Simulation summary

## FeP$_{2}$O$_{7}$ [#4]
r2SCAN+U results
calculated density: 2.82 g/cm^3